First-principles data

PBE0-D3(BJ)//ωB97X-D3(BJ) predicts that gaseous Co(O2CH) (name: (formato)cobalt) (remark: not checked against measurements) has a VIE of 7.75 eV, an adiabatic ionization energy of 7.53 eV, a vertical electron affinity of 1.02 eV, an adiabatic electron affinity (rearranged anion) of 1.32 eV and a vertical detachment energy of the isomerized anion of 1.86 eV. B2GP-PLYP-D3(BJ)//ωB97X-D3(BJ) gives gaseous SiCl4(NHMe2) (name: tetrachloro(dimethylamine)silicon) (remark: not checked against measurements) a VIE of 10.28 eV, an adiabatic ionization potential (cation consists of loosely bound fragments) of 7.99 eV, an EA_adiab of 0.72 eV and an anion vertical electron detachment energy (VEDE) of 2.18 eV.